Calculated properties

crystal; space group; system; functional; surface energy [J/m2]
pyrochlore ytterbium ruthenate; -; (100) surface, terminated by a half-occupied layer of Yb2Ru2 over O; r2SCAN meta-GGA; 2.11
tetragonal Ni2CaP2; I4/mmm; (001) surface, terminated by a half-occupied layer of Ca over P; r2SCAN meta-GGA; 1.20
MgSnF4; P-1; (001) surface, ending in Sn over 2 F; r2SCAN meta-GGA; 0.17
triclinic Rh2Sr13; P-1; (132) surface, terminated by Sr (out of Sr9Rh2) over 2 Sr, Sr8Rh2 (out of Sr9Rh2) and 2 Sr; r2SCAN meta-GGA; 0.46